Computed values

compound	space group	system	lab value	method	remark	result
Zr3Ir2RhGa3	P-62m	(10-10) surface, 18.6 Å film	-	r2SCAN meta-GGA	doubtful	density of states within about 0.2 eV of the Fermi level 0.543 states/eV per atom
tetragonal Hf<sub>2</sub>TiNi	P4/mmm	(1 1 0) surface, 6.6 Å film	-	r2SCAN meta-GGA	-	density of states within about 0.2 eV of the Fermi level 1.280 states/eV per atom
LaCoPO (lanthanum cobalt oxyphosphide)	-	(100) slab, about 10 Å thick	-	DFT (PBEsol)	-	density of states within about 0.2 eV of the Fermi level 0.298 states/eV per atom; largest spin moment on one atom 0.000 μB
RuNi	P3m1	(11-20) surface, 6.6 Å film	-	HSEsol	-	density of states within about 0.2 eV of the Fermi level 0.866 states/eV per atom
hexagonal ScOsGe	P-62m	(10-10) surface, 6.0 Å film	-	r2SCAN meta-GGA	-	density of states within about 0.2 eV of the Fermi level 0.817 states/eV per atom
hexagonal UPt<sub>3</sub>	-	-	ordered moment 0.02 μB (MgCd3 type, for U, approximate value, neutron diffraction)	optB86b-vdW+SOC	-	density of states within about 0.2 eV of the Fermi level 1.755 states/eV per atom; largest spin moment on one atom 0.872 μB; largest orbital moment on one atom, in size 1.315 μB
orthorhombic V<sub>9</sub>Cu	Cmmm	(0 1 0) surface, 4.0 Å film	-	r2SCAN+rVV10	-	density of states within about 0.2 eV of the Fermi level 1.473 states/eV per atom
tetragonal HfTiAuCu	P4mm	(1 1 0) surface, 11.6 Å film	-	DFT-LDA	-	density of states within about 0.2 eV of the Fermi level 0.726 states/eV per atom
AuGeTe4	-	(100) film, about 10 Å thick (on the ordered crystal's own axes), with Se for the outermost Te	-	HSEsol+SOC	doubtful	density of states within about 0.2 eV of the Fermi level 0.361 states/eV per atom
monoclinic La<sub>3</sub>GaO	C2/m	(0 1 0) surface, 8.7 Å film	-	DFT (PBEsol)	-	density of states within about 0.2 eV of the Fermi level 1.091 states/eV per atom
monoclinic Sr<sub>3</sub>Pd<sub>2</sub>Sn<sub>3</sub>	C2/m	(0 1 0) surface, 7.0 Å film	-	HSE12s	-	density of states within about 0.2 eV of the Fermi level 0.517 states/eV per atom
tetragonal FeAlGe	P4/nmm	(0 0 1) surface, 21.9 Å film	-	HSE06 hybrid DFT	-	density of states within about 0.2 eV of the Fermi level 0.321 states/eV per atom